Calculated properties

Al(111)/BeAl2O4(100) (olivine structure) by r2SCAN+rVV10 with HSE06 band edges → electron Schottky barrier 4.09 eV